Calculated properties

Calculations on the (100) spinel ZnGa2O4 surface (alternative slab cut) with r²SCAN (remark: may be polar) yield a surface energy per unit area of 1.89 J m⁻². Calculations on Ta2Rh5Ge (Pbam) with r²SCAN yield a mean E_vac for a set of vacancies of 0.61 eV. Calculations on the (010) surface of BiS2 (C2/m) (atoms: as cut) with r2SCAN+rVV10 yield a depth of the valence band maximum below the vacuum level in semilocal DFT of 5.17 eV and an electron affinity χ from a semilocal functional of 3.91 eV. Calculations on wurtzite MgS (P63mc) with r2SCAN+rVV10, without spin-orbit coupling, at 300 K yield an electron DOS mass of 0.28 m₀ and a hole density-of-states effective mass of 1.79 m₀. With r2SCAN+rVV10, we obtain for interstitial B (B_i) in Cd3BeSe4 (P-43m) a partial atomic volume of a single added B atom of 24.2 Å³ and a M_tot(host cell + one B atom) − M_tot(host cell) of 0.73 μ_B. Calculations on the (100) NdHf2F11 surface (Ibam) with r²SCAN yield a CO adsorption energy with the functional used in this calculation of -0.46 eV. With r2SCAN+rVV10, we obtain for the (103) In4PbBi3 surface (I4/mcm) a WF of 4.14 eV. Calculations on the (001) ZrTiPd surface (Amm2) with r2SCAN+rVV10 yield a surface energy per unit area of 1.98 J m⁻². With r²SCAN, we obtain for Tc3Ni9Ga3Al (P4/mmm) a net magnetization of 0.00 μB/atom. Calculations on the (20-1) surface plane of ZnNi2O3(O2) (C2/m) with RPBE (remark: relaxed again to a volume 8% larger than its try's) yield a DFT (RPBE) adsorption energy for H* of -0.77 eV. Calculations on HoCrO4Cl (C2/m) with HSE (remark: 4f levels left out) yield a theoretical band-gap energy of 2.40 eV. Calculations on interstitial Ni (Ni_i) in MnFe14Si (Cmmm) with r²SCAN (remark: with the framework broken) yield a binding energy E_b of one inserted Ni atom of -2.88 eV. Calculations on Si2BAs (I-42d) with r2SCAN+rVV10 yield a ρ_calc of 3.65 g/cc, an energy relative to competing phases of 8 meV atom⁻¹ and an atomisation energy per atom of 4.85 eV/atom. With band alignment in G0W0 (on r2SCAN's bands), we obtain for the (100) Er2MgSe4 surface (Fd-3m) (remark: 4f levels left out) a G0W0 ionization potential of 6.72 eV, an E_vac − E_CBM (G_0W_0) of 3.66 eV, a G0W0 driving force for photocatalytic hydrogen evolution at pH 7 of 0.36 eV, a depth of the G₀W₀ valence band maximum below the water oxidation level at pH 7 of 1.46 eV and a lower of the G0W0 driving forces for HER and OER on the most stable facet at pH 7 of 0.36 eV. Calculations on CdZn4Te5 (P3m1) with DD-r2SCANH with spin-orbit coupling yield an E_g^dir − E_g (DD-r2SCANH) of 0.00 eV. Calculations on a dilute solid solution of tin in Ti2TaC3 (Pnma) with r²SCAN yield an enthalpy of solution of Sn of 4.54 eV, an enthalpy of solution of Sn at saturation of 4.54 eV and a change in crystal volume on incorporating a single tin impurity of 3.9 Å³. Calculations on VFeCoSi (F-43m) with r²SCAN yield a lowest antisite pair formation energy of 0.01 eV. With r²SCAN, we obtain for the (11-20) Pu2Sn surface (P63/mmc) a WF of 3.25 eV. Calculations on FePt5Ga2 (Cmmm) with r²SCAN yield a volume per atom of 14.7 Å³/atom. Calculations on PtAgBi2 (P-3m1) with r²SCAN yield a ρ_calc of 12.16 g/cc, an energy relative to competing phases of 59 meV atom⁻¹ and a Fermi-level density of states of 0.34 per eV per atom. With r2SCAN+rVV10, we obtain for Sc5As4Te (Immm) a shear modulus G of 60 GPa and a modulus of elasticity of 147 GPa. With r²SCAN, we obtain for TiRh2 (Pnma) a ρ_calc of 9.86 g/cc, an energy relative to competing phases of -3 meV atom⁻¹, an atomisation energy per atom of 5.97 eV/atom and a Fermi-level density of states of 0.46 per eV per atom. Calculations on In8SbAs7 (F-43m) with r2SCAN+rVV10 yield a shear modulus G of 27 GPa and a modulus of elasticity of 71 GPa. Calculations on a neutral N vacancy in Ti6N5 (C2/m) (N-rich) with r²SCAN yield an energy of formation of 3.21 eV.